{"formula": "orthorhombic SnZnN2", "sg": "Pna21, #33", "xc": "HSE06 with spin-orbit coupling where it matters, over all directions", "CBM effective mass [m₀]": 0.13}
{"formula": "BaGdCuO2(BO3)", "sg": "P4bm", "xc": "r2SCAN meta-GGA", "remark": "the magnetic order is undecided", "magnetic moment per atom [μ_B/atom]": 0.00}
{"formula": "PrBO3", "sg": "Pnma, #62", "xc": "HSE06 hybrid DFT", "remark": "4f levels left out", "calculated E_g (direct) [eV]": 6.34, "calculated E_g^SOC [eV]": 6.33}
{"formula": "Hf2Y2N3", "sg": "C2/m, #12", "xc": "r2SCAN meta-GGA", "shear modulus [GPa]": 113, "Young modulus [GPa]": 277}
{"formula": "MoGeSi", "sg": "P3212, #153", "xc": "r2SCAN meta-GGA", "cell volume per atom [Å³/atom]": 14.2}
{"formula": "ordered MoSe0.5S1.5", "sg": "P21/m, #11", "case": "temperature: 300, mass of: Se, mass: 32.1", "xc": "Boltzmann equation in r2SCAN+rVV10, with Se's mass set to 32.1", "average lattice thermal conductivity at room temperature (BTE, r2SCAN) with the atomic mass of one element changed [W/(m K)]": 58.55, "largest principal value of the r2SCAN BTE lattice thermal conductivity tensor at room temperature with the mass of one element artificially altered [W/(m K)]": 92.21, "minimum over directions of the lattice thermal conductivity κ_l at room temperature from r2SCAN Boltzmann transport with mass substitution on one element [W/(m K)]": 3.09, "κ_lat anisotropy ratio (max/min) at room temperature from the r2SCAN phonon BTE with mass substitution on a single element": 29.84, "direction-averaged κ_L at room temperature without isotope scattering (r2SCAN phonon BTE, modified atomic mass for one element) [W/(m K)]": 69.90, "average phonon linewidth-to-frequency ratio at room temperature from the r2SCAN Boltzmann transport equation with the mass of one element modified [%]": 0.19}
{"formula": "CaPd2Al", "sg": "P63/mmc", "xc": "r2SCAN meta-GGA", "heat of formation [eV atom⁻¹]": -0.80}
{"formula": "AlB2", "sg": "P6/mmm, #191", "xc": "DFT (PBEsol)", "shear modulus [GPa]": 124, "Young modulus [GPa]": 305, "measured": "Young's modulus = 500 GPa (single crystal, platelets, tensile, in platelet plane)"}
{"formula": "FeDy6Te2", "sg": "P-62m, #189", "xc": "r2SCAN+rVV10", "shear modulus [GPa]": 36, "Young modulus [GPa]": 90}
{"formula": "CuAu-ordered CuInS2", "sg": "P-4m2", "xc": "phonons at Γ and the response to a field (r2SCAN)", "low-frequency dielectric constant used as input to AMSET": 12.1, "polar phonon effective energy ħω_eff [meV]": 33}
{"formula": "BaPd2Ge", "sg": "Pmmn", "xc": "r2SCAN+rVV10", "cell volume per atom [Å³/atom]": 23.2}
{"formula": "Fe4Y2Ba6O15", "sg": "P2/c, #13", "xc": "Boltzmann equation in r2SCAN+U", "proportion of κ_lat due to intermode phonon tunnelling at room temperature (Boltzmann transport, r²SCAN+U) [%]": 36.84, "r2SCAN+U average phonon linewidth-to-frequency ratio at room temperature [%]": 4.3}
{"formula": "CuAl2-type NiZr2(1 1 0) surface", "case": "without spin polarization", "xc": "r2SCAN meta-GGA", "γ_surf [J/m^2]": 2.01}
{"formula": "HgGeTeO6", "sg": "P312, #149", "xc": "HSE06 hybrid DFT", "calculated band gap E_g [eV]": 2.43}
{"formula": "AlZn2CuSe4", "sg": "I-42m, #121", "xc": "a model fitted to full electron-phonon transport (PBEsol, on bands fitted to HSE06's, with spin-orbit coupling)", "optimised power factor S²σ for hole doping (directional mean, model calibrated on full matrix elements) [μW/(cm K²)]": 9.0}
{"formula": "SnAlPd4Mn2", "sg": "R-3m, #166", "xc": "r2SCAN meta-GGA", "highest magnetic moment on any atom [μ_B]": 4.11, "μ_0M [T]": 0.84, "magnitude of the spin polarization at the Fermi level [%]": 2, "energy advantage of parallel spin alignment over the best alternative arrangement [meV per magnetic atom]": 15}
{"formula": "TaCs3O4", "sg": "Pnma, #62", "xc": "HSE06 hybrid DFT", "magnetic moment per atom [μ_B/atom]": 0.00}
{"formula": "Zr2HfGe2", "sg": "P4/mbm, #127", "xc": "r2SCAN meta-GGA", "imaginary part of the interband dielectric function averaged over 800–2500 nm": 28.5, "mean absorption cross section per unit volume of a small sphere in water at wavelengths from 700 to 1350 nm [μm² per μm³]": 6.1, "mean absorption cross section per unit volume of a small sphere in water at wavelengths from 400 to 700 nm [μm² per μm³]": 13.3}
{"formula": "CaB2C2", "sg": "I4/mcm, #140", "xc": "r2SCAN+rVV10", "heat of formation [eV atom⁻¹]": -0.44}
{"formula": "MnMg3Te4", "sg": "P-3m1, #164", "xc": "r2SCAN+rVV10", "cell volume per atom [Å³/atom]": 25.7}
{"formula": "A-site-ordered perovskite Mn4Cu3TmO12", "xc": "Meep, on r2SCAN", "WGP ER (λ = 193 nm) [dB]": 16.4, "wire-grid polarizer transmittance at 193 nm [%]": 31}
{"formula": "calcium-ferrite-type Ga2CaO4", "xc": "the Bethe-Salpeter equation (on r2SCAN's bands, from G0W0's gap)", "calculated first bright exciton energy (based on the G0W0 gap) [eV]": 5.60}
{"formula": "Mn2BaO4", "sg": "P21/c, #14", "xc": "r2SCAN+U", "cell volume per atom [Å³/atom]": 14.3}
{"formula": "Sc6SbSe3", "sg": "P21/m", "xc": "r2SCAN meta-GGA", "K_0 [GPa]": 69}
{"formula": "Y2FeSi2", "sg": "C2/m", "xc": "r2SCAN meta-GGA", "magnetic moment per atom [μ_B/atom]": 0.00}
{"formula": "Ho5AsS5", "sg": "C2/m, #12", "xc": "r2SCAN meta-GGA", "cell volume per atom [Å³/atom]": 23.1}
{"formula": "AlAs", "xc": "r2SCAN meta-GGA", "r2SCAN high-frequency relative permittivity": 8.20, "measured": "electronic permittivity = 8.16 (300 K)"}
{"formula": "cubic SnBaO3", "xc": "r2SCAN with the gap of HSE06, with independent particles", "extinction coefficient k of the film at 365 nm": 0.15, "n_film(365 nm)": 2.16}
{"formula": "Li2SeO4", "sg": "P21/c, #14", "xc": "HSE06 hybrid DFT", "calculated band gap E_g [eV]": 3.99}
{"formula": "CaP2", "sg": "I4122, #98", "xc": "r2SCAN meta-GGA", "K_0 [GPa]": 37}
{"formula": "SrIr2O6", "sg": "P-31m", "case": "(0001) surface", "xc": "r2SCAN meta-GGA", "remark": "may be polar", "γ_surf [J/m^2]": 1.08}
{"formula": "MgNd2Ge2", "sg": "P4/mbm, #127", "xc": "r2SCAN meta-GGA", "cell volume per atom [Å³/atom]": 24.5}